| formula | space group | case | theory | remark | result |
|---|---|---|---|---|---|
| tetragonal Sr$_4$BiSbO | I4mm | - | r²SCAN with spin–orbit coupling | The undoped crystal's own electrons and holes change the coefficient by 10 μV/K or more up to 10¹⁸ per cm³ at 900 K, and the second set's often at heavier doping and lower temperature too. Those values hang on the gap, and on giving electrons and holes the same relaxation time. r2SCAN usually makes a gap too narrow. HSE06 gives these bands a gap of 1.11 eV | Seebeck tensor component S$_{aa}$ at 600 K without doping -132 uV/K; Seebeck tensor component S$_{aa}$ at 900 K without doping -111 uV/K; c-axis Seebeck coefficient α$_c$ (undoped, T = 600 K) -391 uV/K; c-axis Seebeck coefficient α$_c$ (undoped, T = 900 K) -224 uV/K |
| tetragonal YAgTe$_2$ | P$\bar{4}$2$_1$m | - | r²SCAN+rVV10 | - | 1D u$_{rms}$(Ag) at 0 K 0.053 Å; 1D u$_{rms}$(Y) at 0 K 0.043 Å; 1D u$_{rms}$(Te) at 0 K 0.040 Å |
| chalcopyrite AgAlS2 | I-42d | - | DFT (r2SCAN) | - | 1D u$_{rms}$(Ag) at 298 K 0.165 Å; 1D u$_{rms}$(Al) at 298 K 0.101 Å; 1D u$_{rms}$(S) at 298 K 0.111 Å |
| monoclinic Li$_4$Ca$_3$Si$_2$N$_6$ | C2/m | - | DFT (r2SCAN) | - | formation energy per atom -1.2 eV/atom |
| Rb2SiAs2 | Ibam | - | r²SCAN with spin–orbit coupling | - | 900 K intrinsic carrier concentration 4.7e+16 per cm³ |
| perovskite CrPuO$_3$ | - | - | r²SCAN+U and HSE06 | - | highest polar longitudinal optical phonon frequency 720 cm^-1 |
| SmTaO4 | P2/c | electrons | r²SCAN with spin–orbit coupling | - | maximum PF/τ at 300 K 10 ×10¹⁰ W/(m K² s); maximum PF/τ at 600 K 22 ×10¹⁰ W/(m K² s); maximum PF/τ at 900 K 28 ×10¹⁰ W/(m K² s) |
| monoclinic Ba$_3$SrMg$_4$F$_{16}$ | Cm | - | DFT (r2SCAN) | - | elastic stiffness C46 -11.2 GPa |